First-principles data

Within LDA, a two-dimensional crystal of PtSSe (bilayer, 180° twist, Se on top of S) (remark: doubtful) is found to have an ionization potential of 6.46 eV.